Calculated properties

| Crystal | Space group | Method | Remark | Highest zone-center phonon [cm-1] |
|---|---|---|---|---|
| monoclinic ZrSe2I2 | C2/m | PET-OMat-S+D3(BJ) (machine-learned potential) | without LO-TO splitting | 307 |